Computed values

[hybrid DFT (HSE06)] c-silicon, complex formed by C in an interstitial position and N in an interstitial position, charge 0, spin 1/2, about Cs symmetry, nucleus: Si with 4 Si at 2.33 to 2.36 Å, 5.14 Å from the atom with the most spin, mean of 2 alike (remark: the isotropic part lacks core polarization): isotropic ²⁹Si hyperfine coupling a = -14.5 MHz, axial ²⁹Si hyperfine coupling b (A∥ = a + 2b) = -1.84 MHz